Calculated properties

Q: What does LAK give for SiMoN2 (space group P3m1)?
A: The calculated band gap is 0.00 eV.

Q: What does MS2 give for GeSi$_{3}$O$_{8}$ (space group #5) ((100) in-plane biaxial strain of -0.8%)?
A: The calculated band gap is 5.21 eV.

Task: estimate the PBE0 result for GeZnSSe (space group #187).
Answer: calculated band gap 1.68 eV

Task: estimate the PBE+D3(BJ) result for rock-salt SrSe (space group Fm-3m) (-1.2% uniaxial strain along [001]).
Answer: calculated band gap 2.12 eV
In experiments on unstrained SrSe (NaCl structure, Fm-3m), the band gap is 3.81 eV (2 K, indirect, X-Gamma).

Task: estimate the PBE+D3 result for cubic aluminum monophosphide ((001) in-plane biaxial strain of -1%).
Answer: calculated band gap 1.50 eV
In experiments on unstrained AlP (zincblende, F-43m), the band gap is 2.42 eV (300 K, indirect).

Task: estimate the HSE06@PBE result for NbTaLi$_{2}$O$_{6}$ (space group #146) (biaxially strained by +3.6% in the (0001) plane, cell otherwise fixed).
Answer: calculated band gap 5.33 eV

Task: estimate the PBE0 result for Ge2BiSbTe5 (space group P1) (P1 order with 44% unlike pairs).
Answer: calculated band gap 1.01 eV

Q: What does DFT-HSE06 give for MnPTe$_{3}$ (space group #5)?
A: The calculated band gap is 0.00 eV.

Q: What does PBE+SOC give for AlCuAg$_{2}$ (space group #25) (same cell size and shape as Ag$_{2}$CuSn)?
A: The calculated band gap is 0.00 eV.

Task: estimate the PBE0 result for nickel hexathiohypodiphosphate (space group #12).
Answer: calculated band gap 3.36 eV
Experimentally, NiPS3 (C2/m) has an optical gap of 1.6 eV (monoclinic).

Q: What does WC give for Zn$_{3}$S$_{2}$Se (space group #156) ((0001) in-plane biaxial strain of +4.5%)?
A: The calculated band gap is 1.21 eV.

Task: estimate the DFT-PBE result for Mo$_{3}$WN$_{4}$ (space group #44) (-3.6% axial strain in the [001] direction).
Answer: calculated band gap 0.00 eV